Calculated properties

Within r2SCAN meta-GGA, a Pb-on-Ga substitution (PbGa) (site 5 of 5) in As$_{3}$Ga$_{5}$InSb$_{3}$ in Pm (1-in-10 replacement) is found to have a lattice constant a of 7.414 Å, a lattice constant b of 4.290 Å, a lattice constant c of 10.48 Å, a mean distance from the doped site to its 4 nearest neighbours of 2.831 Å and a change in volume per atom of 3.652 %.

Within DFT (PBEsol), a neutral vacancy on the Nb sublattice (VNb) (site 2 of 5) in FeNb$_{14}$W in P4/mmm (32-atom supercell, referenced to the pure elements) is found to have a defect formation energy of 2.30 eV.

A Mo-on-P substitution (MoP) in H$_{4}$IP in P4/nmm (1-in-8 replacement) was studied in r2SCAN+D3(BJ), where its lattice constant a equals 6.351 Å, its lattice constant c equals 4.433 Å, its mean distance from the doped site to its 4 nearest neighbours equals 1.682 Å and its change in volume per atom equals -1.279 %.

Within optB86b-vdW, the (110) surface of AgAl3 in P4/nmm (10.2 Å film) is found to have a work function of 4.56 eV.

Within PET-OMat-S+D3(BJ) (machine-learned potential), a neutral vacancy on the Si sublattice (VSi) (site 4 of 4) in C$_{3}$Si$_{2}$ in Cm (50-atom cell, Si-rich growth conditions) is found to have a defect formation energy of 5.44 eV.

Bi$_{6}$CeLa$_{2}$Sn$_{3}$ in C2/m was studied in PET-OMat-S (machine-learned potential), where its energy of formation equals -0.52 eV/atom.

Within LC-ωPBE, AsCdNa in F$\bar{4}$3m is found to have a calculated band gap of 4.47 eV.

Within r2SCAN+rVV10, an As-on-O substitution (AsO) (next to 3 Ca and 3 Mg) in Ca$_{2}$MgO$_{3}$ in P$\bar{3}$m1 (1-in-12 replacement) is found to have a net spin moment of the cell of 1 μB and a largest spin moment on one atom of 0.377 μB.

Within DFT (PBEsol), H substituting for O in rock-salt BaO in Fm-3m (1 in 16) (remark: doubtful: the moment doesn't fit the electron count, so bands are partly filled on this k-mesh) is found to have a net spin moment of the cell of 0.778 μB and a largest spin moment on one atom of 0.016 μB.

The (001) facet of orthorhombic perovskite NaO$_{3}$Os (t$_{film}$ = 10.6 Å) was studied in r2SCAN meta-GGA, where its mean distance to the nearest neighbour equals 1.968 Å, its distance between the film's outermost nuclei equals 9.949 Å and its shortest distance between two atoms equals 1.778 Å.

The (110) facet of Al$_{2}$TiV in P4/mmm (t$_{film}$ = 9.6 Å) was studied in HSEsol, where its calculated band gap equals 0.00 eV.

Within r2SCAN meta-GGA, S substituting for Se (4-fold site) in RbAgSe3 in C2/c (1 in 18) is found to have a lattice constant a of 6.559 Å, a lattice constant b of 12.27 Å, a lattice constant c of 7.864 Å, a mean distance from the doped site to its 2 nearest neighbours of 2.269 Å and a change in volume per atom of -0.372 %.

Within MACE-MPA-0+D3(BJ) (machine-learned potential), a Se-on-Cl substitution (SeCl) in Ba$_{2}$ClH$_{2}$IO$_{2}$ in P3m1 (1-in-4 replacement) is found to have a substitution energy of 2.55 eV.

Within r2SCAN+D3(BJ), a neutral Ti antisite on the W site (TiW) (next to 12 Ti and 2 W) in TiW in Pmmn (simulation box of 32 atoms) is found to have a density of states within about 0.4 eV of the Fermi level of 1.150 states/eV per atom.

Within HSEsol, a thin film exposing the (11$\bar{2}$0) face of AgPdSn$_{2}$ (slab thickness of about 10 Å) is found to have a calculated band gap of 0.00 eV.

The (10$\bar{1}$1) facet of Ni$_{2}$SeY$_{2}$ in R$\bar{3}$m (t$_{film}$ = 13.4 Å) was studied in PBEsol+DMFT, where its largest lasting moment of a d shell in the paramagnet equals 0.113 μB, its largest instantaneous moment of a d shell equals 1.010 μB and its mass enhancement of the quasiparticles equals 1.258.

SSeSnZn in P3m1 was studied in GLLB-SC, where its hole mass (harmonic mean over directions) equals 0.466 m_e.

Within MACE-MPA-0 (machine-learned potential), ordered Ga$_{0.2}$Al$_{0.8}$As$_{0.4}$Sb$_{0.6}$ in Cm (remark: without LO-TO splitting) is found to have a top optical phonon of 315 cm-1.

Al$_{2}$AsB$_{6}$P$_{2}$Sb$_{5}$ in Cm was studied in r2SCAN meta-GGA, where its density equals 4.896 g/cm³, its mean distance to the nearest neighbour equals 2.165 Å, its lattice constant a equals 12.20 Å, its lattice constant b equals 7.316 Å, its lattice constant c equals 8.961 Å and its β of the conventional cell equals 132.9 °.

LaNi$_{4}$Sn$_{2}$Y in P$\bar{6}$m2 was studied in DFT (PBEsol), where its volume equals 18.1 Å³/atom.

LaPd2F8 in C2/m was studied in mBEEF (remark: doubtful: a missing or small moment may come from starting with too little spin, or none), where its density of states within about 0.4 eV of the Fermi level equals 0.231 states/eV per atom.

Within r2SCAN+D3(BJ), Hf2ZrSn2S10 in Cm is found to have a lattice constant a of 13.38 Å, a lattice constant b of 3.642 Å and a lattice constant c of 14.12 Å.

Within DFT (PBEsol), AgLa$_{2}$Zn$_{7}$ in Amm2 (remark: doubtful: the cell and its end members may not have kept one structure) is found to have an energy of mixing from LaZn4 and LaAg4 in the Cmcm structure of 8.772 meV/atom.

Within PBEsol+DMFT, Ba$_{2}$MnO$_{6}$Zr in Fm$\bar{3}$m (remark: not the ground state) is found to have a calculated band gap of 2.64 eV.

The (11$\bar{2}$0) facet of AlCV$_{2}$ in R3m (t$_{film}$ = 7.2 Å) was studied in DFT (PBEsol), where its work function equals 3.75 eV.

The (110) facet of Au$_{3}$Sb$_{2}$Sn$_{2}$ in C2/m (t$_{film}$ = 4.0 Å) was studied in vdW-DF3-opt1 (remark: doubtful), where its density of states within about 0.2 eV of the Fermi level equals 0.499 states/eV per atom.

Within DFT (PBEsol), Ge$_{2}$LaMnNb in I$\bar{4}$m2 is found to have a lowest optical phonon at the zone centre (negative if imaginary) of 109.4 cm⁻¹.

ordered Sn$_{0.4}$Ge$_{0.2}$Si$_{0.4}$ in C2/m was studied in r2SCAN meta-GGA, where its lowest optical phonon at the zone centre (negative if imaginary) equals 42.95 cm⁻¹.

Within HISS, the (100) facet of GaMgNO in Pca2$_{1}$ (t$_{film}$ = 8.4 Å) is found to have an ionization energy of 6.10 eV.

BGa$_{3}$P$_{4}$ in Pmm2 was studied in GFN1-xTB (tight binding), where its volume equals 19.7 Å³/atom.

Within HSE06 hybrid DFT, N$_{6}$Y$_{5}$Zr in C2/m is found to have a density of states within about 0.4 eV of the Fermi level of 0.113 states/eV per atom.

The (100) surface of LaNiSiN in P4/nmm (9.5 Å film) was studied in optB86b-vdW (remark: doubtful: it includes the strain energy of another functional's geometry), where its surface energy equals 1.76 J/m2.